DFT results

compound  case  functional  remark  result
a-In-Ga-O (cation ratio In:Ga = 1:5)  Ga atom (bonded to 5 O at 1.83 to 2.28 Å), melt-quench model no. 4, without defects  r2SCAN meta-GGA  such values missed their lab check; a learned potential made the glass  gallium-71 quadrupolar coupling C_Q -16.2 MHz; EFG asymmetry parameter η 0.62
a-In-Ga-O (cation ratio In:Ga = 1:2)  Ga atom (bonded to 4 O; 3.32 Å from the defect) at interstitial H (charge -1; as H on metal; nearest metals Ga at 1.5 Å, Ga at 2.5 Å, Ga at 3.0 Å, Ga at 3.1 Å and Ga at 3.3 Å)  r2SCAN meta-GGA  such values missed their lab check; a learned potential made the glass; usually not the lowest form at this charge  gallium-71 quadrupolar coupling C_Q 20.8 MHz; EFG asymmetry parameter η 0.65
amorphous In-Ga-Zn-O (In:Ga:Zn = 3:2:1)  Ga atom (bonded to 4 O; 3.17 Å from the defect) at interstitial H (charge +1; as a hydroxyl; nearest metals In at 2.5 Å, Zn at 2.5 Å, Zn at 2.8 Å, In at 2.9 Å and In at 3.0 Å)  r2SCAN meta-GGA  such values missed their lab check; a learned potential made the glass  gallium-71 quadrupolar coupling C_Q 16.3 MHz; EFG asymmetry parameter η 0.48
a-Ga-Zn-O (cation ratio Ga:Zn = 1:5)  Ga atom (neighbours O at 1.81, 1.86, 1.91, 2.07 and 2.15 Å; nearest metal Ga at 2.79 Å; 2.67 Å from the defect) at interstitial H (charge +1; as a hydroxyl; nearest metals Zn at 2.5 Å, Zn at 2.5 Å, Ga at 2.7 Å, Zn at 2.9 Å and Zn at 3.3 Å)  LAK on r2SCAN geometries  such values missed their lab check; a learned potential made the glass  gallium-71 quadrupolar coupling C_Q 23.7 MHz; EFG asymmetry parameter η 0.30
a-Ga-Zn-O (cation ratio Ga:Zn = 2:1)  Ga atom (bonded to 4 O; 3.46 Å from the defect) at an O vacancy holding one H (charge +1; as H on metal; the missing O was bonded to 2 Ga and 2 Zn; nearest metals Zn at 1.9 Å, Ga at 1.9 Å, Zn at 2.4 Å, Ga at 2.4 Å and Zn at 3.4 Å)  r2SCAN meta-GGA  such values missed their lab check; a learned potential made the glass  gallium-71 quadrupolar coupling C_Q 13.9 MHz; EFG asymmetry parameter η 0.71
a-Ga-Zn-O (cation ratio Ga:Zn = 1:1)  Ga atom (with a share of the trapped electrons; neighbours O at 1.87, 1.89 and 1.90 Å; nearest metal Ga at 2.54 Å; 1.51 Å from the defect) at an O vacancy (charge 0; the missing O was bonded to 3 Ga; nearest metals Ga at 1.5 Å, Ga at 1.9 Å, Ga at 2.1 Å, Zn at 3.2 Å and Zn at 3.6 Å)  LAK on r2SCAN geometries  such values missed their lab check; a learned potential made the glass; includes a lasting rearrangement of the glass  gallium-71 quadrupolar coupling C_Q -13.8 MHz; EFG asymmetry parameter η 0.58
a-In-Ga-O (cation ratio In:Ga = 1:1)  Ga atom (bonded to 4 O at 1.78 to 1.88 Å), melt-quench model no. 8, without defects  HSE06 on r2SCAN geometries  such values missed their lab check; a learned potential made the glass  gallium-71 quadrupolar coupling C_Q -12.3 MHz
amorphous In-Ga-Zn-O (In:Ga:Zn = 1:2:1)  Ga atom (bonded to 5 O; 3.90 Å from the defect) at an O vacancy holding one H (charge +1; as H on metal; the missing O was bonded to 1 In and 2 Zn; nearest metals Zn at 1.9 Å, In at 1.9 Å, Zn at 1.9 Å, Ga at 3.5 Å and Ga at 3.7 Å)  LAK on r2SCAN geometries  such values missed their lab check; a learned potential made the glass; includes a lasting rearrangement of the glass  gallium-71 quadrupolar coupling C_Q -11.6 MHz
amorphous InGaZnO4  Ga atom (bonded to 4 O; 2.92 Å from the defect) at an O vacancy (charge +2; the missing O was bonded to 2 Ga and 1 Zn; nearest metals Zn at 2.1 Å, Ga at 2.4 Å, Zn at 2.9 Å, Ga at 2.9 Å and In at 3.1 Å)  r2SCAN meta-GGA  such values missed their lab check; a learned potential made the glass  gallium-71 quadrupolar coupling C_Q 18.2 MHz; EFG asymmetry parameter η 0.89
amorphous In-Ga-Zn-O (In:Ga:Zn = 1:3:6)  Ga atom (bonded to 4 O; 2.73 Å from the defect) at interstitial H (charge +1; as a hydroxyl; nearest metals Zn at 2.5 Å, Ga at 2.7 Å, In at 2.8 Å, Zn at 3.0 Å and Zn at 3.1 Å)  r2SCAN meta-GGA  such values missed their lab check; a learned potential made the glass  gallium-71 quadrupolar coupling C_Q 12.6 MHz; EFG asymmetry parameter η 0.30
amorphous In-Ga-Zn-O (In:Ga:Zn = 1:4:1)  Ga atom (bonded to 4 O; 3.98 Å from the defect) at an O vacancy holding one H (charge +1; as H on metal; the missing O was bonded to 1 In and 2 Ga; nearest metals Ga at 2.0 Å, In at 2.1 Å, Ga at 2.2 Å, Ga at 3.1 Å and In at 3.6 Å)  LAK on r2SCAN geometries  such values missed their lab check; a learned potential made the glass  gallium-71 quadrupolar coupling C_Q -9.5 MHz
amorphous In-Ga-Zn-O (In:Ga:Zn = 2:1:2)  Ga atom (neighbours O at 1.84, 1.85, 1.86 and 1.98 Å; nearest metal In at 2.99 Å; 2.72 Å from the defect) at interstitial H (charge +1; as a hydroxyl; nearest metals In at 2.6 Å, In at 2.7 Å, Ga at 2.7 Å, In at 2.8 Å and In at 3.0 Å)  HSE06 on r2SCAN geometries  such values missed their lab check; a learned potential made the glass  gallium-71 quadrupolar coupling C_Q 33.8 MHz; EFG asymmetry parameter η 0.25
amorphous Ga2O3  Ga atom (bonded to 5 O at 1.84 to 2.24 Å), melt-quench model no. 5, without defects  r2SCAN meta-GGA  such values missed their lab check; a learned potential made the glass  gallium-71 quadrupolar coupling C_Q -19.0 MHz; EFG asymmetry parameter η 0.08
amorphous In-Ga-Zn oxide (In:Ga:Zn = 1:1:2)  Ga atom (with a share of the trapped electrons; neighbours O at 1.85 and 1.86 Å; nearest metal In at 2.76 Å; 2.73 Å from the defect) at an O vacancy (charge 0; the missing O was bonded to 1 In and 2 Zn; nearest metals Zn at 1.9 Å, Zn at 2.0 Å, Ga at 2.7 Å, In at 2.7 Å and Zn at 3.5 Å)  HSE06 on r2SCAN geometries  such values missed their lab check; a learned potential made the glass  gallium-71 quadrupolar coupling C_Q 55.4 MHz; EFG asymmetry parameter η 0.42
a-In-Ga-O (cation ratio In:Ga = 3:1)  Ga atom (bonded to 5 O; 3.72 Å from the defect) at interstitial H (charge +1; as a hydroxyl; nearest metals In at 2.7 Å, In at 2.7 Å, In at 2.8 Å, Ga at 3.1 Å and In at 3.5 Å)  HSE06 on r2SCAN geometries  such values missed their lab check; a learned potential made the glass  gallium-71 quadrupolar coupling C_Q 20.0 MHz
amorphous In-Ga-Zn-O (In:Ga:Zn = 4:1:1)  Ga atom (bonded to 5 O at 1.88 to 1.99 Å), melt-quench model no. 5, without defects  r2SCAN meta-GGA  such values missed their lab check; a learned potential made the glass  gallium-71 quadrupolar coupling C_Q 21.8 MHz; EFG asymmetry parameter η 0.28
amorphous Ga-Zn oxide (Ga:Zn = 5:1)  Ga atom (bonded to 4 O; 3.18 Å from the defect) at interstitial H (charge +1; as a hydroxyl; nearest metals Ga at 2.4 Å, Zn at 2.5 Å, Ga at 3.0 Å, Ga at 3.1 Å and Ga at 3.2 Å)  HSE06 on r2SCAN geometries  such values missed their lab check; a learned potential made the glass  gallium-71 quadrupolar coupling C_Q 22.6 MHz
amorphous In-Ga-Zn oxide (In:Ga:Zn = 1:3:2)  Ga atom (bonded to 4 O; 3.90 Å from the defect) at an O vacancy holding two H (charge +2; as one H on metal and a hydroxyl; the missing O was bonded to 1 Ga and 3 Zn; nearest metals Zn at 1.8 Å, Zn at 1.9 Å, Ga at 2.2 Å, Zn at 2.9 Å and Ga at 3.3 Å)  r2SCAN meta-GGA  such values missed their lab check; a learned potential made the glass  gallium-71 quadrupolar coupling C_Q 12.7 MHz; EFG asymmetry parameter η 0.46
amorphous In-Ga-Zn-O (In:Ga:Zn = 2:3:1)  Ga atom (bonded to 4 O; 3.50 Å from the defect) at an O vacancy holding one H (charge +1; as H on metal; the missing O was bonded to 1 In and 2 Ga; nearest metals Ga at 1.6 Å, In at 2.5 Å, Ga at 2.8 Å, Ga at 2.8 Å and In at 3.2 Å)  HSE06 on r2SCAN geometries  such values missed their lab check; a learned potential made the glass; includes a lasting rearrangement of the glass; the sign means little, as η is near 1  gallium-71 quadrupolar coupling C_Q 9.1 MHz
amorphous Ga-Zn oxide (Ga:Zn = 1:2)  Ga atom (bonded to 4 O and 1 H; to 4 O without the defect; 1.79 Å from the defect) at interstitial H (charge -1; as H on metal; nearest metals Zn at 1.7 Å, Ga at 1.8 Å, Ga at 2.7 Å, Zn at 2.8 Å and Zn at 3.0 Å)  HSE06 on r2SCAN geometries  such values missed their lab check; a learned potential made the glass; usually not the lowest form at this charge; includes a lasting rearrangement of the glass; the sign means little, as η is near 1  gallium-71 quadrupolar coupling C_Q 4.2 MHz